First-principles data

Hg₃Se₂Te (space group Imm2, No. 44) by PET-MAD-S 1.6 (machine-learned potential) → bulk modulus B 43 GPa
NaPbSeI (space group R3m) by r2SCAN meta-GGA → harmonic average of the effective mass of holes over crystal directions 0.912 mₑ
gallium orthovanadate (GaVO₄) (space group I4₁/a, No. 88) by r2SCAN meta-GGA (remark: doubtful: two programs disagree under PBEsol) → harmonic average of the effective mass of holes over crystal directions 2.886 mₑ
ScIn3N4 (space group P-43m) by LDA (VWN) (remark: doubtful: it includes the strain energy of another functional's geometry) → mixing enthalpy with respect to F4̄3m InN and F4̄3m ScN 10.25 meV/atom
ZnY₂F₈ (space group C2/m, No. 12) by B3LYP → calculated bandgap 8.6 eV
AgAlSiSe₄ (space group I4̄, No. 82) by AM05 → heat of formation -0.5 eV per atom
B₅N₂P₂As (space group Imm2, No. 44) by HSE06 hybrid DFT → calculated minimum vertical band gap 1.653 eV
Pd₆GeSi₂ (space group P6̄2m, No. 189) by optB86b-vdW+SOC → average DOS within approximately ±0.2 eV of the Fermi level 0.200 states/eV per atom
ZrPdIn₂ (space group P4/mmm, No. 123) by PET-MAD-S 1.6 (machine-learned potential) → lowest zone-centre optic mode frequency (negative when imaginary) 98.94 cm^-1
GaAl₄N₂P₃ (space group I4̄m2, No. 119), (001) biaxial strain, ε = +1.6% by DFT (PBEsol) → V/N 16 Å3/atom
Zr₄PdAu (space group I422, No. 97), lattice parameters set to Zr₄PdCu values by HSE06 hybrid DFT → average DOS within approximately ±0.2 eV of the Fermi level 0.708 states/eV per atom
SnGe₄Se₂Te₃ (space group Cm, No. 8) by DFT (PBEsol) → V/N 25 Å3/atom
SnGe₂Se₆ (space group C2/m, No. 12), lattice parameters set to SnPt₂Se₆ values by rVV10 → lowest zone-centre optic mode frequency (negative when imaginary) 50.95 cm^-1
carbon (C) (space group Fd3̄m, No. 227), shear strain of +4.5% between the [110] and [001] directions by r2SCAN meta-GGA → lowest zone-centre optic mode frequency (negative when imaginary) 1261 cm^-1, isotropic average of the lattice thermal conductivity tensor at 300 K 2225 W m⁻¹ K⁻¹, lattice thermal conductivity (κ_xx + κ_yy + κ_zz)/3 at 300 K with one isotope per element 3161 W m⁻¹ K⁻¹; vs expt.: unstrained C (diamond, Fd-3m): thermal conductivity 2000 W/(m K) (293 K)
HfAu4 (space group I4/m), +1% uniaxial strain along [001] by DFT-LDA → average DOS within approximately ±0.2 eV of the Fermi level 0.299 states/eV per atom, total energy per atom referenced to zero strain 0.359 meV/atom, uniaxial stress σ (positive in tension) 0.748 GPa
BaSrLa₄Cd₂O₁₀ (space group I422, No. 97), lattice parameters set to BaSrLa₄Zn₂O₁₀ values by DFT (PBEsol) → lowest zone-centre optic mode frequency (negative when imaginary) 15.12 cm^-1, average ε_∞ 5.062, long-wavelength refractive index n_∞ averaged over polarisation directions 2.250, birefringence Δn (n_e − n_o) -0.029
La₃Y₃Zn₃AlGa₂ (space group Imm2, No. 44) by HSE06 hybrid DFT → heat of formation -0.5 eV per atom
InSbSSe₂ (space group P3m1, No. 156) by DFT-LDA → electron band mass 0.18 mₑ
iodine(III) fluoride (IF₃) (space group Cmc2₁, No. 36) by HSE06+D3(BJ) (remark: without LO-TO splitting) → highest phonon wavenumber at q = 0 (without LO–TO splitting) 633 cm^-1
WNbMo₆ (space group Amm2, No. 38) by DFT (PBEsol) → θ_D from elastic constants 426.4 K
Ta₃W₂Nb (space group Cmm2, No. 35) by MACE-MPA-0 (machine-learned potential) → G_VRH 63.29 GPa, E_Hill 174.3 GPa, Hill-averaged Poisson ratio 0.377, longitudinal wave speed c_L in a polycrystal 4.498 km s⁻¹, transverse wave speed c_T in a polycrystalline solid 2.000 km s⁻¹, θ_D from elastic constants 258.5 K
ScAg3As2O8 (space group C2/m), +1% uniaxial strain along [010] by HSE06 hybrid DFT → calculated minimum vertical band gap 2.846 eV
V₄MoAl (space group P4/mmm, No. 123), at 4 GPa by DFT (PBEsol) → lowest zone-centre optic mode frequency (negative when imaginary) 105.3 cm^-1
Mo₂Cr₃Fe (space group R3̄m, No. 166), at 8 GPa by DFT (PBEsol) (remark: without LO-TO splitting) → highest phonon wavenumber at q = 0 (without LO–TO splitting) 415 cm^-1